Calculated properties

LiCrTc2O6 in R3
functional: r2SCAN+U
ρ: 5.65 g cm⁻³
signed distance to the hull of all other phases (positive above): 41 meV atom⁻¹